Calculated properties

- aqueous conversion of [Zr(C3H2O4)(OH)2(H2O)3] (distorted pentagonal bipyramidal, singlet, ligand bound by 2 carboxyl O) to [Zr(C3H3O4)(OH)3(H2O)2] (octahedral, singlet, ligand bound by 1 carboxyl O, protonated at carboxyl O), balanced by liquid water; ligand, in any protonation state: malonate: r2SCAN-D4/SMD//B3LYP-D4 with no outer waters (remark: not checked against measurements) ΔG° at 25 °C 7.5 kJ/mol
- aqueous conversion of [Ru(HO2)(OH)3(H2O)2] (octahedral, triplet, ligand bound by 1 O, protonated at O) to [Ru(HO2)(OH)3(H2O)2] (octahedral, singlet, ligand bound by 1 O, protonated at O), ligand, in any protonation state: peroxide: ωB97M-V/SMD//B3LYP-D4 with no outer waters (remark: not checked against measurements) ΔG° at 25 °C 15.5 kJ/mol
- aqueous conversion of [In(NH3)(H2O)5]³⁺ (octahedral, singlet) to [In(NH3)(H2O)6]³⁺ (pentagonal bipyramidal, singlet), balanced by liquid water: ωB97M-V/SMD//B3LYP-D4 with no outer waters (remark: not checked against measurements) ΔG° at 25 °C 17.7 kJ/mol
- aqueous conversion of [Ni(C6H12NO4)(H2O)2]⁺ (octahedral, triplet, ligand bound by 2 alcohol OH, 1 amine N and 1 carboxyl O, protonated at coordinated alcohol O ×2) to [Ni(C6H12NO4)(H2O)3]⁺ (octahedral, triplet, ligand bound by 1 alcohol OH, 1 amine N and 1 carboxyl O, protonated at alcohol O and coordinated alcohol O), balanced by liquid water; ligand, in any protonation state: bicinate: PBE0-D3(BJ)/SMD//B3LYP-D4 with no outer waters (remark: not checked against measurements) ΔG° at 25 °C 8.6 kJ/mol
- aqueous process yielding the trigonal-bipyramidal anion [GaF$_3$(OH)(H$_2$O)]⁻ from the octahedral anion [GaF$_3$(OH)(H$_2$O)$_2$]⁻ (singlet reactant and product), balanced by liquid water: PBE0-D3(BJ)/SMD//B3LYP-D4 with no outer waters (remark: not checked against measurements) ΔG° at 25 °C -28.8 kJ/mol
- aqueous conversion of [MoOF3(OH)(H2O)]⁻ (distorted octahedral, doublet) to [MoOF3(OH)]⁻ (trigonal bipyramidal, doublet), balanced by liquid water: ωB97M-V/SMD//B3LYP-D4 with no outer waters (remark: not checked against measurements) ΔG° at 25 °C -3.3 kJ/mol
- aqueous conversion of [Cu(C2F3O2)(H2O)5]⁺ (octahedral, doublet, ligand bound by 1 carboxyl O) to [Cu(C2F3O2)(H2O)4]⁺ (square pyramidal, doublet, ligand bound by 1 carboxyl O), balanced by liquid water; ligand, in any protonation state: trifluoroacetate: PBE0-D3(BJ)/SMD//B3LYP-D4 with no outer waters (remark: not checked against measurements) ΔG° at 25 °C -1.7 kJ/mol
- the aqueous conversion of [Cu(C2H5O7P2)(H2O)4]⁻ (square pyramidal, doublet, ligand bound by 1 phosphoryl O, protonated at alcohol O and phosphoryl O) to [Cu(C2H5O7P2)(H2O)3]⁻ (square pyramidal, doublet, ligand bound by 2 phosphoryl O, protonated at alcohol O and phosphoryl O), balanced by liquid water; ligand, in any protonation state: 1-hydroxyethane-1,1-diphosphonate: ωB97M-V/SMD//B3LYP-D4 with 12 explicit outer waters and a learned potential's vibrations (remark: not checked against measurements; unsure by about 10 kJ/mol) ΔG° at 25 °C 2.0 kJ/mol